DFT results

Q: What does r²SCAN+rVV10 give for the (201) facet of triclinic Tl₄Sb₄TeS₇ in P1?
A: The surface energy is 0.3 J/m².

Q: What does r2SCAN give for the (017) facet of orthorhombic Mo₂MnB₄ in Immm?
A: The surface energy is 2.5 J/m².

Q: What does r2SCAN give for the (0001) facet of rhombohedral BaSr₂MnPHF₄ in R3m?
A: The surface energy is 0.4 J/m².

Task: estimate the r2SCAN result for the (10-11) surface of Fe3AlC in R-3m.
Answer: surface energy 2.0 J/m²

Task: estimate the r2SCAN result for the (001) facet of tetragonal Sc₃Co₄Pd₂In₃ in I4/mmm.
Answer: surface energy 1.6 J/m²

Task: estimate the r²SCAN+rVV10 result for the (101̄4) facet of rhombohedral BaCdInBi₂ in R3̄m.
Answer: surface energy 0.5 J/m²

Task: estimate the r²SCAN+rVV10 result for the (011̄5) facet of rhombohedral ScNbMn₄ in R3m.
Answer: surface energy 2.2 J/m²

Q: What does r2SCAN give for the (112̄1) facet of hexagonal Ti₃N in P6₃22?
A: The surface energy is 2.3 J/m².